bare W(110), C atom (bonded to 3 H and N; one of 6 alike) of intact adsorbed ZrCp(NMe2)3, coverage 0.88 per nm²
functional: RPBE ΔSCF on r²SCAN+rVV10 geometries
remark: not checked against measurements; partly dissociated, with a bond stretched by over 18%
C 1s binding energy plus the adsorbate-free surface's work function, minus the 1s binding energy of C bonded to 3 H and N in gas-phase ZrCp(NMe2)3: -0.53 eV

clean m-HfO2(-111), C atom (bonded to 3 H and Si; one of 3 alike) of intact adsorbed SiMe3(OMe), at a coverage of 0.76/nm²
functional: PBEsol ΔSCF on r²SCAN+rVV10 geometries
remark: not checked against measurements
C 1s CLS relative to the C bound to 3 H and Si in gas-phase SiMe3(OMe): 0.33 eV

GaN(10-10) slab with each top Ga terminated by a single NH2 and each top N by a single H, C atom (in C2H3O2, which has no bond to the surface; bonded to 3 H and C) of reacted acetic acid (split into C2H3O2 (with no bond to the surface) and H (on N)), at a coverage of 1.01/nm²
functional: HSE06 ΔSCF on r²SCAN+rVV10 geometries
remark: not checked against measurements; other products may be lower
C 1s core-level shift with respect to C bound to 3 H and another C in gaseous AcOH: -2.38 eV

bare C54-TiSi2(001), C atom (in C4H10N; bonded to 3 H and C, and to Ti of the surface) of reacted Ta(NtBu)(NEt2)3 (split into C12H29N3Ta (on Si and Ti) and C4H10N (on Si and Ti)), coverage 0.64 per nm²
functional: RPBE ΔSCF on r²SCAN+rVV10 geometries
remark: not checked against measurements; the thin slab distorts; the surface is metastable, as it has a lower form; other products may be lower
core-level C 1s binding-energy shift (relative to C bonded to 3 H and C in gaseous Ta(NtBu)(NEt2)3, a mean over 6 such atoms, after adding the adsorbate-free surface's work function): -1.07 eV

Ir(111)-(2×2) with 0.25 ML of O in fcc sites, C atom (bonded to 3 C and Ir) of intact adsorbed (1,5-cyclooctadiene)(ethylcyclopentadienyl)iridium, at a coverage of 0.98/nm²
functional: r²SCAN ΔSCF on r²SCAN+rVV10 geometries
remark: not checked against measurements
core-level C 1s binding-energy shift (relative to C bonded to 3 C and Ir in gaseous Ir(EtCp)(cod), after adding the adsorbate-free surface's work function): 0.57 eV
initial-state part of the C 1s shift (relative to C bonded to 3 C and Ir in gaseous Ir(EtCp)(cod), after adding the adsorbate-free surface's work function): 2.17 eV
final-state (screening) part of the C 1s shift (relative to C bonded to 3 C and Ir in gaseous Ir(EtCp)(cod), after adding the adsorbate-free surface's work function): -1.60 eV

hydroxylated m-ZrO2(-111) at a bridging OH coverage of 4.5 nm⁻², C atom (bonded to H, C and N; 2.9 Å above the adsorbate-free surface's top heavy atom) of intact adsorbed imidazole, at a coverage of 0.75/nm²
functional: HSE06 ΔSCF on r²SCAN+rVV10 geometries
remark: not checked against measurements
core-level C 1s binding-energy shift (relative to C bonded to H, C and N in gaseous imidazole, 1.37 and 1.37 Å from its heavy neighbours): -0.19 eV

bare GaAs(110), C atom (bonded to 3 H and C; 2.9 Å above the adsorbate-free surface's top heavy atom; one of 2 alike) of intact adsorbed AlEt3, coverage 0.74 per nm²
functional: r²SCAN ΔSCF on r²SCAN+rVV10 geometries
remark: not checked against measurements; partly dissociated, with a bond stretched by over 18%
C 1s XPS chemical shift vs. C bonded to 3 H and one C in gaseous triethylaluminium: -0.80 eV
initial-state C 1s core-level binding-energy shift (reference: C bonded to 3 H and C in gaseous AlEt3): 0.77 eV
final-state (screening) contribution to the C 1s binding-energy shift relative to C bonded to 3 H and C in gaseous AlEt3: -1.57 eV

(2×2)-O/Ru(0001) (0.25 ML, hcp hollow), C atom (in C12H9Co2O6; bonded to O and Co, and to 3 Ru of the surface; one of 2 alike) of reacted dicobalt hexacarbonyl tert-butylacetylene (split into C12H9Co2O6 (on O and Ru) and H (on Ru)), at a coverage of 0.57/nm²
functional: r²SCAN ΔSCF on r²SCAN+rVV10 geometries
remark: not checked against measurements; other products may be lower
core-level C 1s binding-energy shift (relative to C bonded to O and Co in gaseous CCTBA, a mean over 6 such atoms, after adding the adsorbate-free surface's work function): -2.71 eV
initial-state part of the C 1s shift (relative to C bonded to O and Co in gaseous CCTBA, a mean over 6 such atoms, after adding the adsorbate-free surface's work function): 0.38 eV
final-state (screening) part of the C 1s shift (relative to C bonded to O and Co in gaseous CCTBA, a mean over 6 such atoms, after adding the adsorbate-free surface's work function): -3.09 eV

pristine Si0.5Ge0.5(100) with buckled dimers in a p(2×2) arrangement, C atom (in C2H5Zn; bonded to 3 H and C) of reacted ZnEt2 (split into C2H5Zn (on Ge) and C2H5 (on Si)), at a coverage of 0.82/nm²
functional: PBEsol ΔSCF on r²SCAN+rVV10 geometries
remark: not checked against measurements; one random arrangement of the alloy; other products may be lower
C 1s binding energy shift vs. C bonded to 3 H and C in gas-phase DEZ: -1.01 eV

a-Al2O3 with F coverage of 7.2 nm⁻², C atom (bonded to 3 H and Pt; one of 3 alike) of intact adsorbed Pt(MeCp)Me3, at a coverage of 0.90/nm²
functional: PBEsol ΔSCF on r²SCAN+rVV10 geometries
remark: not checked against measurements; one small patch, and a learned potential made the glass; the surface is metastable, as it has a lower form
core-level C 1s binding-energy shift (relative to C bonded to 3 H and Pt in gaseous Pt(MeCp)Me3): 0.69 eV

hydroxylated bixbyite Y2O3(111) substrate with 3.1 × 10¹⁴ bridging OH groups/cm², C atom (in C3H9Si; bonded to 3 H and Si; C-Si 1.87 Å; one of 2 alike) of reacted SiMe3Cl (split into C3H9Si (on O) and Cl (on Y)), at a coverage of 0.52/nm²
functional: PBEsol ΔSCF on r²SCAN+rVV10 geometries
remark: not checked against measurements; other products may be lower
C 1s binding energy shift relative to C bonded to 3 H and one Si in gas-phase SiMe3Cl: -1.96 eV

SiO2/4H-SiC(11-20) interface, C atom (bonded to 1 H at 1.10 Å and 3 Si at 1.85 to 1.88 Å; bonded to the added H; 2.2 Å into the 4H-SiC from the interface) at a Si vacancy with added 2 H (charge -2; 2.2 Å into the 4H-SiC from the interface) in a stack
functional: PBEsol ΔSCF on HSE06 geometries
remark: atoms' shifts narrowly missed their lab check; one small model of the interface
ΔE_B(C 1s) relative to the mean E_B inside the 4H-SiC without the defect: -1.02 eV
initial-state term of the C 1s XPS chemical shift, measured from the mean peak position within the 4H-SiC of the defect-free model: -1.35 eV
screening term in ΔE_B(C 1s), with the mean line inside the defect-free 4H-SiC taken as zero: 0.33 eV

O/TiN(111) (1 ML in bulk-continuation N sites, 1/3 of the O present as OH), C atom (in C8H27HfN4; bonded to 3 H and N; one of 8 alike) of reacted Hf(NMe2)4 (turned into C8H27HfN4 (with H3 from the slab, on O)), at a coverage of 0.62/nm²
functional: RPBE ΔSCF on r²SCAN+rVV10 geometries
remark: not checked against measurements; an idealized termination; other products may be lower; the hole is probably overscreened in this small cell
core-level C 1s binding-energy shift (relative to C bonded to 3 H and N in gaseous Hf(NMe2)4, a mean over 8 such atoms, after adding the adsorbate-free surface's work function): -0.29 eV

distorted, bare (100) slab of cubic TaN, C atom (bonded to 2 H and 2 C) of intact adsorbed EtCOOH, at a coverage of 0.65/nm²
functional: RPBE ΔSCF on r²SCAN+rVV10 geometries
remark: not checked against measurements; the thin slab distorts; the surface is metastable, as it has a lower form; the slab is probably too thin, so it may be 0.4 eV off; at best metastable, as a reacted form is lower; the hole is probably overscreened in this small cell
core-level C 1s binding-energy shift (relative to C bonded to 2 H and 2 C in gaseous EtCOOH, after adding the adsorbate-free surface's work function): -2.09 eV

α-cristobalite SiO2(101) with 4.9 Q³ silanols/nm², C atom (in C6H17HfN2S; bonded to 2 H, N and C; one of 2 alike) of the adsorbed product of the step O-Hf(NEtMe)3* + H2S → O-Hf(NEtMe)2(SH)* + HNEtMe (earlier: Hf(NEtMe)4 binds at O-H and loses NEtMe as HNEtMe), at a coverage of 0.61/nm²
functional: r²SCAN ΔSCF on r²SCAN+rVV10 geometries
remark: not checked against measurements; the product may have lower forms
C 1s core-level shift with respect to C bound to 2 H, N and C in gaseous TEMAH: -0.27 eV
initial-state part of the C 1s binding-energy shift relative to C bonded to 2 H, N and C in gaseous Hf(NEtMe)4: 0.35 eV
core-hole screening contribution to the C 1s BE shift, referenced to C bonded to 2 H, N and C in gaseous tetrakis(ethylmethylamino)hafnium: -0.62 eV

pristine RuAl(110), C atom (bonded to 3 H and C) of intact adsorbed EtNH2, at a coverage of 1.00/nm²
functional: PBEsol ΔSCF on r²SCAN+rVV10 geometries
remark: not checked against measurements
core-level C 1s binding-energy shift (relative to C bonded to 3 H and C in gaseous EtNH2, after adding the adsorbate-free surface's work function): -0.97 eV

bare Si(111) reconstructed 2×2 with adatoms and rest atoms, C atom (in C2H4O2; bonded to 3 H and C) of reacted acetic acid (inserted into a surface Si-Si bond), at a coverage of 0.65/nm²
functional: PBEsol ΔSCF on r²SCAN+rVV10 geometries
remark: not checked against measurements; the real surface's full reconstruction is left out; other products may be lower
C 1s core-level shift with respect to C bound to 3 H and another C in gaseous AcOH: -2.55 eV

C (carbon) [Fd-3m, No. 227], Al-vacancy complex (Al_C–Vac_C), charge +1, atom: C with 4 C at 1.51 to 1.55 Å, 2.7 Å from the defect
functional: HSE06 ΔSCF on r²SCAN geometries
remark: such values missed their lab check; one k-point can split like atoms by about 0.3 eV; less sure, as charge may have moved towards the hole
change in carbon 1s binding energy from its perfect-crystal value: 0.58 eV

bare anatase TiO2(101), C atom (bonded to 3 H and C; one of 2 alike) of intact adsorbed AlMe2(OiPr), coverage 0.86 per nm²
functional: HSE06 ΔSCF on r²SCAN+rVV10 geometries
remark: not checked against measurements
shift in carbon 1s binding energy from that of carbon bonded to 3 H and one C in gaseous dimethylaluminium isopropoxide: -0.53 eV

4H-carborundum, defect pair of a Si-on-C antisite and the F interstitial (Si_C–F_i), 4H polytype, charge +3, on the C site with 4 Si at 1.89 Å, atom: C with 5 Si at 1.89 to 2.06 Å, 4.4 Å from the defect
functional: HSE06 ΔSCF on r²SCAN geometries
remark: such values missed their lab check
C 1s binding energy shift with respect to the corresponding site in the pristine bulk: 2.13 eV
C 1s binding energy minus its site-averaged value in the defect-free lattice: 2.16 eV

clean amorphous InGaZnO4, C atom (in C2H6N; bonded to 3 H and N; C-N 1.48 Å; one of 2 alike) of the adsorbed product of the step Hf(NMe2)3* → Hf(NMe2)2* + NMe2* (earlier: Hf(NMe2)4 dissociates at its bond to NMe2), at a coverage of 0.86/nm²
functional: r²SCAN ΔSCF on r²SCAN+rVV10 geometries
remark: not checked against measurements; one small patch, and a learned potential made the glass; the product may have lower forms
carbon 1s core-electron binding-energy shift relative to C bonded to 3 H and N in gaseous Hf(NMe2)4, averaged over 8 such atoms: 0.65 eV
initial-state term of the C 1s BE shift, ref. C bonded to 3 H and N in gaseous Hf(NMe2)4 (average of 8 such atoms): 1.75 eV
final-state relaxation contribution to the C 1s BE shift with respect to C bonded to 3 H and N in the gas-phase tetrakis(dimethylamido)hafnium molecule, averaged over 8 such atoms: -1.10 eV

hydroxylated wurtzite ZnO(0001), with 5.6 bridging OH per nm², C atom (in C4H12GaN2; bonded to 3 H and N; C-N 1.44 Å; one of 2 alike) of the adsorbed product of the step O-H* + Ga(NMe2)3 → O-Ga(NMe2)2* + HNMe2, coverage 0.92 per nm²
functional: HSE06 ΔSCF on r²SCAN+rVV10 geometries
remark: not checked against measurements; the slab has an unscreened polarization field; the product may have lower forms
core-level C 1s binding-energy shift (relative to C bonded to 3 H and N in gaseous Ga(NMe2)3): -2.59 eV

bare, unpassivated NiSi(010) (space group No. 62, Pnma setting, b shortest), C atom (bonded to 2 H, C and S) of intact adsorbed BuSH, at a coverage of 0.89/nm²
functional: RPBE ΔSCF on r²SCAN+rVV10 geometries
remark: not checked against measurements; the thin slab distorts; the surface is metastable, as it has a lower form; at best metastable, as a reacted form is lower
core-level C 1s binding-energy shift (relative to C bonded to 2 H, C and S in gaseous BuSH, after adding the adsorbate-free surface's work function): -1.29 eV

clean Co(0001) surface, C atom (in CF; bonded to F, and to 3 Co of the surface) of reacted CF2 (split into CF (on Co) and F (on Co)), at a coverage of 1.19/nm²
functional: r²SCAN ΔSCF on r²SCAN+rVV10 geometries
remark: not checked against measurements; other products may be lower
E_B(C 1s) + Φ(adsorbate-free surface) − E_B(C 1s of C bonded to 2 F in gas-phase CF2): -8.41 eV
C 1s binding-energy shift excluding final-state relaxation, with the pre-adsorption surface work function added (reference: C bonded to 2 F in gas-phase CF2): -1.86 eV
final-state (FS) term of the C 1s CLS (ref. C bound to 2 F in CF2 gas, adsorbate-free surface WF added): -6.55 eV